crystal; symmetry; system; method; remark; result
film of Ti2GaN(0001) on MgSiAs2(110), fit 2; -; -; r2SCAN+rVV10; this method failed a lab check: work of separation; work of separation 2.99 J/m²
half-Heusler FeSbV (100) surface; -; -; r²SCAN; -; work function 3.59 eV
film of HoN(100) on LaOF(100); -; -; r2SCAN+rVV10; -; "work of separation 0.925 J/m²; shortest distance across 2.27 Å; interface dipole 1.03 eV"
MoSi2N4/arsenene bilayer; -; -; HSE06 with r2SCAN's spin-orbit shift; -; "calculated lower sheet's gap 2.12 eV; calculated upper sheet's gap 2.40 eV"
film of hexagonal MoS2(0001) on ZnSe(110); -; -; r2SCAN+rVV10; -; "work of separation 0.239 J/m²; shortest distance across 3.44 Å; interface dipole 0.0499 eV"
AsGe2Mg2P3; C2; -; r²SCAN; -; "shear modulus 34 GPa; Young's modulus 87 GPa"
Y3ZrN4; Cmmm; (010) surface; r²SCAN; -; surface energy 1.25 J/m2
Ge0.625Si0.375/Ge0.03125Si0.96875 heterojunction on Ge(110); -; -; HSE06+SOC; -; "electron barrier from the first layer into the second -0.383 eV; hole barrier from the first layer into the second 0.288 eV; calculated first layer's gap 0.903 eV; calculated second layer's gap 0.809 eV"
film of PtTe2(0001) on Mo2C(101); -; -; r2SCAN+rVV10; -; "work of separation 2.00 J/m²; shortest distance across 2.70 Å; contact potential 0.436 eV"
I4/mmm Ba2ZnN2(001) on P4mm BaTiO3(100); -; -; r2SCAN+rVV10; -; "work of separation 3.03 J/m²; shortest distance across 2.04 Å; interface dipole -3.95 eV"
Fe3Co7; C2/m; -; r²SCAN; -; "shear modulus 110 GPa; Young's modulus 280 GPa"
ScPtSb(110)/Sr2ZnN2(001) stack; -; -; r2SCAN+rVV10 with HSE06 band edges; -; "valence offset (film less substrate) 0.759 eV; conduction offset (film less substrate) -0.0847 eV"
film of NiGe(001) on Rh2O3(100); -; -; r2SCAN+rVV10; this method failed a lab check: work of separation; work of separation 2.35 J/m²
CuAlTe2(110)/WSe2(0001) stack; -; -; r2SCAN+rVV10 with HSE06 band edges; -; "valence offset (film less substrate) -0.240 eV; conduction offset (film less substrate) 0.456 eV"
film of NiGe(001) on ScTaO4(010); -; -; r2SCAN+rVV10 with HSE06 band edges; this method failed a lab check: a barrier's change between two metals on one substrate; "electron barrier 1.29 eV; hole barrier 4.50 eV"
film of Pt(111) on SnSe(100) (Pnma); -; -; r2SCAN+rVV10; this method failed a lab check: work of separation; work of separation 1.58 J/m²
InGaP2(112) [zincblende (110)]/BaSrTi2O6(100) [perovskite (110)] stack; -; -; r2SCAN+rVV10 with HSE06 band edges; -; "valence offset (film less substrate) 3.03 eV; conduction offset (film less substrate) 1.51 eV"
film of In(110) on Bi2MgO6(110); -; -; r2SCAN+rVV10; -; "shortest distance across 2.09 Å; interface dipole -2.39 eV"
film of ZrSi2(010) on HfSi2(010), fit 2; -; -; r2SCAN+rVV10; -; "work of separation 4.93 J/m²; shortest distance across 2.74 Å; contact potential -0.367 eV"
film of KI(110) on WSe2(0001); -; -; r2SCAN+rVV10; -; "work of separation 0.225 J/m²; shortest distance across 3.61 Å; interface dipole -0.131 eV"
bilayer of TiOCl; -; -; r2SCAN+rVV10; -; "work of separation 0.224 J/m²; shear stiffness 18.8 GPa/nm; gap between the layers' outermost nuclei 2.64 Å"
film of Lu2Sn2O7(110) on CsAuCl3(112); -; -; r2SCAN+rVV10; -; "work of separation 0.342 J/m²; shortest distance across 2.49 Å; interface dipole -0.0833 eV"
film of CdTe(110) on HfSiO4(101); -; -; r2SCAN+rVV10; -; "work of separation 0.458 J/m²; shortest distance across 2.35 Å; interface dipole 0.375 eV"
HfN contact to Ga2AsP(001); -; -; r²SCAN; -; interface energy 1.15 J/m²